Computed values

Q: What does PBEsol+DMFT give for RhPt3 (Pmmm)?
A: The largest lasting magnetic moment of any d shell in the paramagnetic regime is 0.258 μB, the max. d-shell μ_inst is 1.310 μB and the ratio of the quasiparticle effective mass to the band mass is 1.108.

Q: What does PBEsol+DMFT give for NaScRuH6 (F-43m, No. 216)?
A: The largest lasting magnetic moment of any d shell in the paramagnetic regime is 0.056 μB and the max. d-shell μ_inst is 1.294 μB.

Task: estimate the PBEsol+DMFT result for TiSi2-type TiGe2.
Answer: largest lasting magnetic moment of any d shell in the paramagnetic regime 0.089 μB, max. d-shell μ_inst 1.637 μB and ratio of the quasiparticle effective mass to the band mass 1.115

Q: What does PBEsol+DMFT give for VReSb4 (Cm, No. 8)?
A: The largest lasting magnetic moment of any d shell in the paramagnetic regime is 0.424 μB, the max. d-shell μ_inst is 1.988 μB and the ratio of the quasiparticle effective mass to the band mass is 1.176.

Task: estimate the PBEsol+DMFT result for LiNbO2 (P6_3/mmc, No. 194) (uniaxial strain ε = -3% along [11-20]).
Answer: largest lasting magnetic moment of any d shell in the paramagnetic regime 0.000 μB and max. d-shell μ_inst 1.511 μB

Q: What does PBEsol+DMFT give for MoN2 (P6_3/mmc, No. 194)?
A: The largest lasting magnetic moment of any d shell in the paramagnetic regime is 0.000 μB and the max. d-shell μ_inst is 1.666 μB.

Task: estimate the PBEsol+DMFT result for ReNi2 (Cmcm, No. 63).
Answer: largest lasting magnetic moment of any d shell in the paramagnetic regime 0.051 μB, max. d-shell μ_inst 1.052 μB and ratio of the quasiparticle effective mass to the band mass 1.214

Q: What does PBEsol+DMFT give for NbRh3Al2 (P4/mmm, No. 123)?
A: The largest lasting magnetic moment of any d shell in the paramagnetic regime is 0.106 μB, the max. d-shell μ_inst is 1.722 μB and the ratio of the quasiparticle effective mass to the band mass is 1.111.

Task: estimate the PBEsol+DMFT result for TiGe3C4 (P3m1) (on the lattice of TiSi3C4).
Answer: largest lasting magnetic moment of any d shell in the paramagnetic regime 0.027 μB and max. d-shell μ_inst 1.471 μB

Q: What does PBEsol+DMFT give for ZrSc3Fe2Pd2 (I4mm)?
A: The largest lasting magnetic moment of any d shell in the paramagnetic regime is 0.265 μB, the max. d-shell μ_inst is 1.697 μB and the ratio of the quasiparticle effective mass to the band mass is 1.280.

Q: What does PBEsol+DMFT give for Sn2NbTe2 (I4/mmm)?
A: The largest lasting magnetic moment of any d shell in the paramagnetic regime is 0.156 μB, the max. d-shell μ_inst is 1.807 μB and the ratio of the quasiparticle effective mass to the band mass is 1.070.

Q: What does PBEsol+DMFT give for NiB (C2/m, No. 12)?
A: The largest lasting magnetic moment of any d shell in the paramagnetic regime is 0.018 μB, the max. d-shell μ_inst is 1.053 μB and the ratio of the quasiparticle effective mass to the band mass is 1.219.

Q: What does PBEsol+DMFT give for CrCuSe4 (P2/m) (on the lattice of CrAuSe4)?
A: The largest lasting magnetic moment of any d shell in the paramagnetic regime is 3.246 μB and the max. d-shell μ_inst is 3.473 μB.

Task: estimate the PBEsol+DMFT result for Co2CrS4 (P-42m, No. 111).
Answer: largest lasting magnetic moment of any d shell in the paramagnetic regime 0.785 μB, max. d-shell μ_inst 1.960 μB and ratio of the quasiparticle effective mass to the band mass 1.948

Q: What does PBEsol+DMFT give for Hf2Ti2CN3 (P-3m1, No. 164) (with the lattice vectors of Hf2Zr2CN3)?
A: The largest lasting magnetic moment of any d shell in the paramagnetic regime is 0.084 μB, the max. d-shell μ_inst is 1.405 μB and the ratio of the quasiparticle effective mass to the band mass is 1.118.

Task: estimate the PBEsol+DMFT result for BaNiO3 (P6_3mc, No. 186).
Answer: largest lasting magnetic moment of any d shell in the paramagnetic regime 0.036 μB and max. d-shell μ_inst 1.182 μB